DFT results

Within PBEsol on HSE06 geometries, a pair made of aluminum-site hafnium and aluminum-site hafnium in theta-Al2O3 (charge +1, spin 1/2, on the Al site with 6 O at a mean 1.93 Å and the Al site with 6 O at a mean 1.93 Å, about Cs symmetry, nucleus: Al with 4 O at 1.74 to 1.75 Å, 3.31 Å from the atom with the most spin) is found to have a ²⁷Al C_Q of 3.46 MHz and a Voronoi spin population of the atom of 0.004 electrons. Migration of the chromium interstitial in TiSi2 [Fddd] (cell setting with a < b < c) was studied in PBEsol on r2SCAN geometries (remark: not checked against measurements; a lower path may be missing), where its migration barrier E_m (∥ [1-10]) equals 0.61 eV, its E_m (3D) equals 0.70 eV and its formation energy of the highest transition state for Cr migration, referenced to bulk Cr equals 3.43 eV. Within HSE06 on r2SCAN geometries, a Zn atom (neighbours O at 1.95 and 2.05 Å; nearest metal Zn at 2.89 Å; 1.87 Å from the defect) with the most spin in its sphere at an O vacancy holding one H (charge 0; as H on metal; the missing O was bonded to 1 In and 2 Zn; nearest metals Zn at 1.9 Å, In at 2.2 Å, Zn at 2.2 Å, In at 2.8 Å and Zn at 3.1 Å) in amorphous indium gallium zinc oxide with an atomic ratio of In:Ga:Zn = 2:1:3 (remark: a learned potential made the glass; it may ionize in a larger cell; this form is never the stable one in HSE06) is found to have a N_s↑ − N_s↓ in the atom's PAW sphere of 0.173 electrons, a p-projected spin density integrated over the atomic PAW sphere of 0.061 electrons and a d component of the site-projected spin magnetisation (PAW sphere) of -0.002 electrons. Within r2SCAN+rVV10, tetragonal (P42/nmc) Hf0.75Zr0.25O2 with Ba on 6.25% of the cation sites and compensating vacancies on 3.12% of the O sites (stress-free, one quasi-random Hf23Zr7Ba2O62 cell) (remark: the tetragonal cell is distorted, and is tetragonal only on average) is found to have an ECN(Ba) of 7.4, a mean bond length at Ba sites of 2.609 Å, an ECN(Hf) of 6.7, a mean bond length at Hf sites of 2.137 Å, an ECN(Zr) of 6.5 and a mean bond length at Zr sites of 2.138 Å. Within PBEsol ΔSCF on r2SCAN+rVV10 geometries, an O atom (bonded to H and C; donating an H bond to O) of intact adsorbed HCOOH on chlorinated rutile TiO2(110), with 2.6 terminal Cl and 2.6 bridging Cl per nm² (coverage = 0.87/nm2) (remark: not checked against measurements) is found to have a ΔE_B(O 1s) referenced to gas-phase HCOOH (O bonded to H and C) of -1.07 eV. A C atom (bonded to 3 H and N; one of 6 alike) of intact adsorbed HfCp(NMe2)3 on bare Cu2O(111) (coverage 0.81 per nm²) was studied in PBEsol ΔSCF on r2SCAN+rVV10 geometries (remark: its lab check passed, but had no case like this; another termination may be more stable; the surface is metastable, as it has a lower form; partly dissociated, with a bond stretched by over 18%), where its C 1s binding energy (referenced to the vacuum level of the adsorbate-free surface, calibrated to one measured line) equals 290.18 eV. A pair made of gallium-site scandium and gallium-site scandium in wurtzite GaN (charge 0, atom: N with 2 Ga at 1.93 Å and 2 Sc at 2.05 to 2.06 Å, 2.0 Å from the defect) was studied in PBEsol ΔSCF on r2SCAN geometries (remark: such values missed their lab check), where its N 1s core-electron binding energy shift (ΔCEBE) relative to the pristine lattice equals -0.68 eV. Within r2SCAN+rVV10 on rev-vdW-DF2 geometries, an ordered monolayer of the amine C10H6F17N (R-NH2 → RNH2*, R = 1H,1H,2H,2H-perfluorodecyl) on adsorbate-free Pt(111) surface (molecules packed at 2.5 per nm², 1 to a cell) (remark: not checked against measurements) is found to have an energy change per molecule on reaction of the gas with the uncoated surface (negative if energy is released) of -2.37 eV and a substrate workfunction (WF) before SAM deposition of 5.84 eV. Within r2SCAN+rVV10//rev-vdW-DF2, the reaction Ir(MeCp)(chd)* + H* → Ir(chd)* + MeCpH* on Ir(100) (MeCpH: 1-methylcyclopentadiene, chd: 1,3-cyclohexadiene) (remark: this method puts whole depositions too far uphill; an adsorbate's ring lies on the surface, and has nearly left its metal) is found to have a ΔE_rxn (species adsorbed separately) of -0.35 eV. An O atom (neighbours Zn at 1.91 Å (which has 4 O), In at 2.10 Å (5 O), Zn at 2.14 Å (5 O), In at 2.31 Å (5 O)) in melt-quenched amorphous InGaZnO4 (quench rate 270 K/ps) (pristine, quenched model 7, 1 eV broadening, energies calibrated against the measured ZnO peak) was studied in LAK with a full core hole on r2SCAN geometries (remark: such values missed their lab check; a learned potential made the glass), where its O K-edge absorption threshold (taken at a cross-section of 0.25 Mb) equals 531.21 eV, its O K-edge absorption centroid position in the 528–548 eV window equals 538.42 eV, its location of the 1st of 2 maxima in the O K-edge absorption cross-section equals 535.0 eV and its hν at the 2nd of 2 O K-edge absorption maxima equals 538.3 eV. Within DD-PBE0 on HSE06 geometries, a pair made of oxygen-site fluorine and magnesium-site scandium in B1 MgO (charge 0, spin 1, about Cs symmetry, nucleus: O with 6 Mg at 2.10 to 2.13 Å, 4.56 Å from the atom with the most spin, mean of 2 alike) (remark: the ground state is unsure) is found to have an isotropic part of the ¹⁷O hyperfine tensor of -12.0 MHz, an electron–nuclear dipolar coupling constant T for ¹⁷O (A∥ = A_iso + 2T) of -0.67 MHz, an electric quadrupole interaction constant eQV_zz/h of O-17 of 0.33 MHz and a Voronoi spin population of the atom of 0.011 electrons. Within PBE0-D3(BJ)/SMD//B3LYP-D4, Si–O bond cleavage in SiF3-OSi(OH)3 (a cluster model of SiO2) by HF2⁻ in aqueous solution (1 further explicit water, etchant at 1 mol/L, associative path) (remark: this method missed its lab check; with so few waters the separated reactants lie too high, so the etchant seems too reactive) is found to have a ΔG(INT3, adduct) vs. separated reactants at 25 °C of -30.7 kJ/mol, a ΔG(isolated reactants → Si–O cleavage TS4) at 25 °C of -18.6 kJ/mol and a relative Gibbs energy of the post-reaction complex (25 °C, separated reactants as zero) of -36.3 kJ/mol. the gas-phase ligand exchange TaH3I2 + SiH4 → TaH4I + SiH3I was studied in ωB97M-V//ωB97X-D3(BJ) (remark: not checked against measurements), where its ΔH_rxn at 298 K equals 108.2 kJ/mol, its ΔG_r at 1 bar and 100 °C equals 102.9 kJ/mol, its ΔG_r at 1 bar and 200 °C equals 100.8 kJ/mol, its ΔG_r at 1 bar and 300 °C equals 98.4 kJ/mol and its ΔG_r at 1 bar and 400 °C equals 95.9 kJ/mol. An O atom (bonded to 1 Ga and 3 Zn; to 3 Zn without the defect; 3.56 Å from the defect) at interstitial H (charge +1; as a hydroxyl; nearest metals Ga at 2.5 Å, In at 2.7 Å, Zn at 2.7 Å, Zn at 2.7 Å and Zn at 2.9 Å) in amorphous indium gallium zinc oxide with an atomic ratio of In:Ga:Zn = 1:1:2 was studied in LAK on r2SCAN geometries (remark: such values missed their lab check; a learned potential made the glass), where its C_Q(¹⁷O) equals -1.52 MHz. The reaction O-H* + Ti(NMe2)4 → O-Ti(NMe2)3* + HNMe2 (first ligand exchange) on hydroxylated hexagonal La2O3(0001) (10.0 OH nm⁻²) (1.20 nm² supercell) was studied in ωB97M-V//r2SCAN+rVV10 (remark: r2SCAN+rVV10 missed its lab check on barriers), where its transition-state energy relative to the adsorbed state equals 0.34 eV, its E_TS − E(separated reactants) equals -0.96 eV, its reverse activation barrier measured from the adsorbed final state equals 1.00 eV and its maximum uphill energy along the full pathway through desorption, from any state to any later one equals 0.34 eV. an extra Y atom in amorphous Si2N2O (mean over cells' lowest sites) was studied in r2SCAN (remark: not checked against measurements; a learned potential made the glass; the guest binds to a flaw of the glass in some cells; a charge between them is left out, as it didn't stay on the guest), where its transition level ε(+/3+) measured from the VBM equals 0.47 eV.